* C1 Mo1 N2 Nb3 in No. 107, (1 0 0) face, 8.7 Å film: r²SCAN avg. NN distance r_NN 2.116 Å, z_max − z_min of the slab's atomic positions 7.005 Å, minimum distance between any two atoms 2.057 Å
* As2 In5 N1 P2 in No. 160, (11-20) face, 6.2 Å film: RPBE (remark: doubtful: it includes the strain energy of another functional's geometry) surface formation energy 0.40 J/m2
* HfSnS3Se in P3m1: rVV10 calculated maximum bandgap in the neighbourhood of the Fermi energy 0.517 eV, calculated occupied-unoccupied gap 0.517 eV
* ilmenite-type NaNbO3 in R-3: HSE03 calculated bandgap energy 5.35 eV [expt.: NaNbO3 (Pbcm): band gap = 3.26 eV]